1. B2AlSb3 (I-4m2, #119): PBEsol elastic Debye temperature 368.2 K
2. ordered InAs0.5Sb0.5 (Pmn2_1, #31): PBEsol elastic Debye temperature 212.0 K